DFT results

With HSE06, we obtain for zirconium incorporated on the scandium sublattice in InScAg2O4 (space group P-3m1) a transition level above valence band (+1/0) of 2.13 eV and a transition level below conduction band (+1/0) of 0.05 eV.
With r2SCAN with HSE06 band edges, we obtain for gallium incorporated on the germanium sublattice in potassium germanyl phosphate (KGeO(PO4)) (space group Pna21) (position 4a, x/a = 0.13, y/b = 0.5, z/c = 0.56) an emission width at 300 K (electron capture at charge 0) of 0.70 eV.
With r2SCAN with HSE06 band edges, we obtain for Mg on La's site in La4Bi2O9 (space group P1) (site 1a at 0 0 0, in the growth that favours it most) (remark: further charges may be stable) a formation energy with Fermi level at valence band top (charge 0) of 1.42 eV and a formation energy with Fermi level at valence band top (charge -1) of 2.53 eV.
With r2SCAN+U, we obtain for a random substitutional alloy of Y2MoTiO7 (space group I41/a) a mean nearest neighbour distances (Mo–O) of 2.03 Å and a mean nearest neighbour distances (Ti–O) of 1.97 Å.